Simulation summary

With r2SCAN+rVV10, we obtain for a Si atom (in Cl5Si2; bonded to 2 Cl and Si, and to 2 O of the surface) of the adsorbed product of the step O-H* + Si2Cl6 → O-Si(SiCl3)Cl2* + HCl (SiCl3 = trichlorosilyl) on hydroxylated cubic bixbyite In₂O₃(111) (3.4 bridging OH/nm²) (coverage 0.56 per nm²) (remark: the product may have lower forms) a shortest Si–Cl bond length of 2.13 Å, a maximum bond distance r_max(Si–Cl) of 2.23 Å, an interatomic distance between bonded Si atoms of 2.38 Å, a closest Si–O contact distance to the surface of 1.65 Å, a maximum bond length r_max(Si–O_surf) of 1.83 Å and a vertical distance above the highest heavy atom of the adsorbate-free surface of 1.2 Å.